Simulation summary

Within rev-vdW-DF2//r2SCAN+rVV10, the reaction RuO4 → RuO3* + O* at a full inhibitor layer of methanesulfonic acid (bound by MeSO3H → CH3SO3* + ½ H2; 5.6 per nm²) on bare TiN(100) surface (1.78 nm² surface unit cell) (remark: not checked against measurements; from a constrained structure, not a true saddle; its electronic state is in doubt; the adsorbed precursor is ionized, so this holds only at about one per cell) is found to have a barrier height measured from the adsorbed state of 4.48 eV.
The reaction HfCp(NMe2)3 → Hf(C5H5)(NMe2)2* + NMe2* (HfCp(NMe2)3 = (cyclopentadienyl)tris(dimethylamido)hafnium) at a full inhibitor layer of 1-octanethiol (bound by OctSH → C8H17S* + ½ H2; 6.1 per nm²) on bare (110) face of tungsten (A = 1.48 nm², P = 10 Pa) was studied in transition-state theory on r2SCAN+rVV10 (remark: not checked against measurements; a structure isn't fully relaxed; a surface atom is drawn up, over an unknown barrier; from a constrained structure, not a true saddle; with estimated vibrations), where its base-10 logarithm of the Arrhenius A factor for reaction from the adsorbed precursor state in s⁻¹ at 250 °C equals 8.2 and its log10 k$_{fwd}$ (k$_{fwd}$ in s⁻¹, adsorbed reactant) at 250 °C equals -101.3.
The reaction [C4H9S]* + HfCl4 → Cl* + [C4H9S]HfCl3* at a full inhibitor layer of butanethiol (bound by BuSH + OH* → C4H9S* + H2O; 3.8 per nm²) on OH-terminated monoclinic HfO$_{2}$($\bar{1}$11) (2.3 terminal and 2.3 bridging OH nm⁻²) (A = 1.31 nm², P = 10 Pa) was studied in transition-state theory on HSE06-D3(BJ)//r2SCAN+rVV10 (remark: not checked against measurements; from a constrained structure, not a true saddle; in the adsorbed product the ligand only bridges to the surface; the top may be a constrained point on the way into the layer; the top of the way in, as none of the reaction's own was located; with estimated vibrations), where its log k$_{b}$ (base 10, backward reaction, s⁻¹) at 250 °C equals -1.8.
The reaction O-[C10H23Si]* + Hf(NMe2)4 → O-Hf(NMe2)3* + [C10H23Si]NMe2 (Hf(NMe2)4 = tetrakis(dimethylamido)hafnium) at a full inhibitor layer of (dimethylamino)dimethyl(octyl)silane (bound by SiMe2(nOct)(NMe2) + H* → SiC10H23* + C2H7N; 2.8 per nm²), less one molecule per cell, on amorphous SiO2 with 4.1 OH per nm² (1.45 nm² cell) was studied in optB88-vdW//r2SCAN+rVV10 (remark: not checked against measurements; one patch of a glass that a learned potential made; other bonds change too; the reference layer relaxed to a lower form; the slab has a lower form), where its reaction energy to the adsorbed products, relative to the separated reactants equals -0.50 eV.